According to PBEsol, AlGa$_{2}$NP$_{2}$ [No. 119] has a m$_{h}$* (harmonic average over directions) of 0.258 m_0, an arithmetic mean of the Voigt and Reuss shear moduli of 56.27 GPa, a modulus of elasticity (Hill average) of 143.3 GPa, a c$_{11}$ of 195.2 GPa and a c$_{12}$ of 42.66 GPa.
According to r²SCAN, LaO$_{10}$Pd$_{4}$Y$_{3}$ [No. 6] (remark: doubtful) has a m$_{h}$* (harmonic average over directions) of 3.363 m_0.
At the LDA level, Cs$_{2}$IKO [No. 123] shows a m$_{h}$* (harmonic average over directions) of 0.766 m_0, an arithmetic mean of the Voigt and Reuss shear moduli of 13.13 GPa, a modulus of elasticity (Hill average) of 33.42 GPa, a Γ-point frequency of the computational cell's topmost phonon branch of 228.9 cm^-1, a ν$_{H}$ of 0.273 and a longitudinal wave velocity of the polycrystalline aggregate of 3.074 km/s.
According to r²SCAN, CuPSr [No. 216] has a m$_{h}$* (harmonic average over directions) of 0.382 m_0.
At the PBEsol level, AsCdScSe [No. 160] shows a m$_{h}$* (harmonic average over directions) of 1.614 m_0, an arithmetic mean of the Voigt and Reuss shear moduli of 9.83 GPa, a modulus of elasticity (Hill average) of 27.81 GPa, a c$_{11}$ of 70.13 GPa and a c$_{12}$ of 47.49 GPa.
According to N12, CsH$_{6}$RuY [No. 216] (remark: doubtful) has a m$_{h}$* (harmonic average over directions) of 3.490 m_0.
At the GLLB-SC level, Cl$_{2}$Sr$_{2}$Te [No. 164] (remark: doubtful) shows a m$_{h}$* (harmonic average over directions) of 0.923 m_0.
At the PBEsol level, Zn2SiO4 [I-42m] shows a m$_{h}$* (harmonic average over directions) of 1.760 m_0, an arithmetic mean of the Voigt and Reuss shear moduli of 35.53 GPa, a modulus of elasticity (Hill average) of 96.09 GPa, a c$_{11}$ of 138.8 GPa and a c$_{12}$ of 87.82 GPa.
According to vdW-DF, BiNaO$_{6}$Ti$_{2}$ [No. 25] (remark: doubtful) has a m$_{h}$* (harmonic average over directions) of 1.473 m_0.
According to PBEsol, Ge$_{2}$HfO$_{8}$Sn [No. 47] has a m$_{h}$* (harmonic average over directions) of 1.518 m_0, an arithmetic mean of the Voigt and Reuss shear moduli of 109.8 GPa, a modulus of elasticity (Hill average) of 281.9 GPa, a ν$_{H}$ of 0.284 and a longitudinal wave velocity of the polycrystalline aggregate of 7.083 km/s.
According to mTASK, Ag$_{4}$Au$_{2}$NaRbS$_{4}$ [No. 12] has a m$_{h}$* (harmonic average over directions) of 0.673 m_0.
According to r²SCAN, Al$_{5}$As$_{2}$P$_{3}$ [No. 44] has a m$_{h}$* (harmonic average over directions) of 0.420 m_0.
According to optB88-vdW, ScAsO4 [I41/a] (remark: doubtful) has a m$_{h}$* (harmonic average over directions) of 1.614 m_0.
At the PBEsol level, LiNaTe [No. 216] shows a m$_{h}$* (harmonic average over directions) of 0.555 m_0, an arithmetic mean of the Voigt and Reuss shear moduli of 10.47 GPa, a modulus of elasticity (Hill average) of 27.27 GPa, a c$_{11}$ of 39.39 GPa and a c$_{12}$ of 14.92 GPa.
According to r2SCAN+rVV10, CeNI [P4/nmm] has a m$_{h}$* (harmonic average over directions) of 0.635 m_0.
At the r²SCAN level, Cs2TaOF5 [I4mm] (remark: doubtful) shows a m$_{h}$* (harmonic average over directions) of 3.885 m_0.
According to HISS+SOC, S$_{5}$Sn$_{4}$Sr [No. 71] has a m$_{h}$* (harmonic average over directions) of 0.121 m_0.
At the EV93 level, Hf$_{2}$PtSSe$_{5}$ [No. 156] shows a m$_{h}$* (harmonic average over directions) of 1.114 m_0.
At the PBEsol level, Cd3HgZn2S6 [P3m1] shows a m$_{h}$* (harmonic average over directions) of 0.337 m_0, an arithmetic mean of the Voigt and Reuss shear moduli of 20.58 GPa, a modulus of elasticity (Hill average) of 55.84 GPa, a c$_{11}$ of 90.27 GPa and a c$_{12}$ of 51.75 GPa.
According to r²SCAN, As$_{3}$In$_{5}$P$_{2}$ [No. 119] has a m$_{h}$* (harmonic average over directions) of 0.084 m_0, an arithmetic mean of the Voigt and Reuss shear moduli of 31.13 GPa, a modulus of elasticity (Hill average) of 79.98 GPa, a c$_{11}$ of 110.5 GPa and a c$_{12}$ of 27.03 GPa.
At the PBEsol level, Ba$_{3}$S$_{2}$Se$_{4}$Sr$_{3}$ [No. 8] shows a m$_{h}$* (harmonic average over directions) of 0.496 m_0, an arithmetic mean of the Voigt and Reuss shear moduli of 26.38 GPa, a modulus of elasticity (Hill average) of 66.02 GPa, a Γ-point frequency of the computational cell's topmost phonon branch of 228.0 cm^-1, a formation energy referenced to the P$\bar{3}$m1 phases of Ba$_{3}$SSe$_{2}$ and Sr$_{3}$SSe$_{2}$ of 19.00 meV per atom and a ν$_{H}$ of 0.251.
At the r²SCAN level, AgBHg$_{2}$S$_{4}$ [No. 82] (remark: doubtful) shows a m$_{h}$* (harmonic average over directions) of 0.253 m_0.
At the vdW-DF3-opt1 level, SrSc2S2Se2 [Cccm] shows a m$_{h}$* (harmonic average over directions) of 1.362 m_0.
At the rVV10 level, F$_{2}$O$_{6}$P$_{2}$Ti [No. 147] (remark: doubtful: two programs disagree under rVV10) shows a m$_{h}$* (harmonic average over directions) of 3.563 m_0 and a ν$_{H}$ of 0.165.